DFT results

A sheet of SnSb2Te4 (+2% biaxial strain in its plane) was studied in HSE06@PBE, where its calculated min. direct gap equals 0.955 eV.